Formula, Symmetry, Functional, Volume [Å³/atom]
CuSbTe3, "Cmc2_1, #36", r²SCAN, 31.3